First-principles data

Calculations on a neutral He interstitial in Cs2ZnS2 in Ibam (30-atom cell) with r²SCAN yield a maximum change in position of a host atom of 0.060 angstrom.
Calculations on the C14 Laves phase CaCd<sub>2</sub> (10-10) surface (15.4 Å slab) with v2-sregTM yield a work function Φ of 3.25 eV.
Calculations on Pb8Te in I4/mmm with optPBE-vdW yield a calculated band gap of 0.00 eV.
With r2SCAN+rVV10, we obtain for orthorhombic Rh<sub>5</sub>Ga<sub>2</sub>Ge in Pbam an electronic DOS in a window of about ±0.4 eV centered on the Fermi energy of 0.522 states/eV per atom.
Calculations on the (010) surface of La3Bi2Te in Immm (9.8 Å film) with HSE06 (remark: doubtful: it includes the strain energy of another functional's geometry) yield a surface energy per unit area of 0.46 J m⁻².
With optB88-vdW, we obtain for the Va<sub>Ge</sub><sup>0</sup> defect (site 2 of 5) in rhombohedral SnSi<sub>4</sub>Ge<sub>5</sub> in R3m (simulation box of 30 atoms) an electronic DOS in a window of about ±0.4 eV centered on the Fermi energy of 0.200 states/eV per atom.
With r²SCAN, we obtain for the (100) surface of SrSeO3 in Pnma (12.5 Å film) an electron affinity χ of 1.61 eV.
With r2SCANh, we obtain for rhombohedral Tl<sub>2</sub>InWO<sub>3</sub>F<sub>3</sub> in R3 (remark: doubtful: it includes the strain energy of another functional's geometry) a mixing enthalpy with respect to R3 Tl<sub>3</sub>WO<sub>3</sub>F<sub>3</sub> and R3 In<sub>3</sub>WO<sub>3</sub>F<sub>3</sub> of -2.802 meV per atom.
Calculations on the P<sub>Se</sub> defect (5-fold site) in orthorhombic SrLuCuSe<sub>3</sub> in Cmcm (site fraction 1/18) with PBEsol yield an energy of substitution of 1.99 eV.
With r2SCAN+SOC, we obtain for the (100) surface of LaPtBN in P4/nmm (5.7 Å film) (remark: doubtful: it includes the strain energy of another functional's geometry) a surface energy per unit area of 1.70 J m⁻².
With MS-B86bl, we obtain for the rhombohedral BaPd<sub>2</sub>Au (10-10) surface in R-3m (8.0 Å slab) a work function Φ of 3.45 eV.
Calculations on ScTi3Co2Ni6 in Cm with r²SCAN yield a calculated band gap of 0.00 eV.
With HSEsol, we obtain for the Va<sub>O</sub><sup>0</sup> defect (next to 2 Pt and 1 Sn) in a sheet of SnPtO<sub>4</sub> (simulation box of 36 atoms) (remark: doubtful) an electron affinity χ of 5.73 eV.
Calculations on Cs3MnI5 in I4/mcm with PBEsol yield a maximum site-projected spin moment of 4.309 μ_B.
Calculations on the Ta<sub>V</sub> defect (site 2 of 4) in trigonal Nb<sub>3</sub>V<sub>8</sub>Al in P3m1 (site fraction 1/24) with r²SCAN yield an energy of substitution of 0.38 eV.
Calculations on Zn substituting for Co in a sheet of CoAlCl6 (1 in 4) with r2SCAN+rVV10 (remark: doubtful: the cells may be in different spin or electronic states, so their differences needn't come from the stated change) yield a cell spin magnetic moment of 11 μ_B and a maximum site-projected spin moment of 2.791 μ_B.
With LDA+U, we obtain for the Ga<sub>V</sub> defect in alpha-vanadium pentoxide in Pmmn (site fraction 1/8) a cell spin magnetic moment of 2 μ_B and a maximum site-projected spin moment of 1.440 μ_B.
Calculations on Zr3TiMoC4 in Cm with PBEsol+DMFT yield a calculated band gap of 0.00 eV.
With r²SCAN, we obtain for Al2S2Se in I41md an electron effective mass of 0.40 m0.
With HSE06, we obtain for the triclinic InAlSe<sub>2</sub> (010) surface in P-1 (10.1 Å slab) a calculated band gap of 1.60 eV.
With LDA+SOC, we obtain for the Ce<sub>Ba</sub> defect in orthorhombic Ba<sub>2</sub>CuO<sub>3</sub> in Immm (site fraction 1/10) (remark: doubtful: it includes the strain energy of another functional's geometry) an energy of substitution of -1.94 eV.
With r²SCAN, we obtain for the Va<sub>Y</sub><sup>0</sup> defect (next to 4 Pd and 4 Zn) in trigonal Y<sub>3</sub>Pd<sub>2</sub>Zn in P-3m1 (simulation box of 36 atoms) an electronic DOS in a window of about ±0.4 eV centered on the Fermi energy of 0.665 states/eV per atom.
Calculations on the La<sub>K</sub> defect in hexagonal KAg<sub>2</sub> in P6<sub>3</sub>/mmc (site fraction 1/12) with WC yield an electronic DOS in a window of about ±0.4 eV centered on the Fermi energy of 0.341 states/eV per atom.
Calculations on the AuCu3-type YTl<sub>3</sub> (111) surface (8.1 Å slab) with r²SCAN (remark: doubtful) yield an electronic DOS in a window of about ±0.2 eV centered on the Fermi energy of 0.637 states/eV per atom.